- ZrP2S6 in P42/m, P vacancy, in the growth that favours it most: r2SCAN with HSE06 band edges defect formation enthalpy with the Fermi energy at midgap 1.73 eV
- ordered Cd0.25Zn0.75Se(110) in P-43m, Se termination above 2 Zn, from the bulk band edges: r2SCAN meta-GGA electron affinity 4.43 eV
- Sc2GeTe in P63/mmc: r2SCAN meta-GGA mean atomic volume 23.4 A^3/atom
- NbRhGe in F-43m, B on Ge's site, in the growth that favours it most: r2SCAN with HSE06 band edges (remark: further charges may be stable) defect formation energy ΔH_D,q (q = 0, E_F = E_V) 3.65 eV, defect formation energy ΔH_D,q (q = -1, E_F = E_V) 3.67 eV